Computed values

With PET-MAD-S 1.6 (machine-learned potential), we obtain for a neutral Ti vacancy in Ti2AlN (space group P63/mmc) (32-atom cell, from the pure elements) a defect formation energy of 3.4 eV.

Calculations on a neutral Mo vacancy (3-fold site) in HfMoCN (space group P3) (36-atom cell, from the pure elements) with DFT (PBEsol) yield a defect formation energy of 4.0 eV.